Simulation summary

DFT-r2SCAN gives Zr$_{2}$Mo$_{2}$C$_{3}$ (#166) a formation energy of -0.32 eV per atom. DFT-HSE06 predicts that Pb2CaB6O12 (R-3) has a formation energy of -2.40 eV per atom. DFT-PBEsol gives V$_{2}$Mn$_{3}$CoSi$_{2}$ (#160) a formation energy of -0.61 eV per atom. SevenNet-0 (machine-learned potential) gives YTiTa2O8 (P2) a formation energy of -3.07 eV per atom.